the reaction Ru(CH2CHCHCH2)(CO)2* → Ru(CH2CHCHCH2)(CO)* + CO* on Ru(0001) was studied in harmonic transition-state theory on r2SCAN+rVV10//rev-vdW-DF2 (remark: the same calculation in rev-vdW-DF2 missed its lab check on barriers), where its log10 of the forward rate constant in s⁻¹ (200 °C) equals 8.2, its log10 of the forward rate constant in s⁻¹ (300 °C) equals 9.0, its log10 of the forward rate constant in s⁻¹ (400 °C) equals 9.6 and its log10 of the backward rate constant in s⁻¹ (300 °C, per site at unit coverages) equals 4.7.

Within harmonic transition-state theory on rev-vdW-DF2, HCOOH(ad) → COOH(ad) + H(ad) on Cp/Mo(110) (Cp precoverage 2.3 × 10¹⁴ cm⁻²) (cell cross-section 1.75 nm^2) (remark: this method missed its lab check on clean surfaces' barriers) is found to have a log10 of the forward rate constant in s⁻¹ (200 °C) of 11.1, a log10 of the forward rate constant in s⁻¹ (300 °C) of 11.5, a log10 of the forward rate constant in s⁻¹ (400 °C) of 11.8 and a log10 of the backward rate constant in s⁻¹ (300 °C, per site at unit coverages) of 5.2.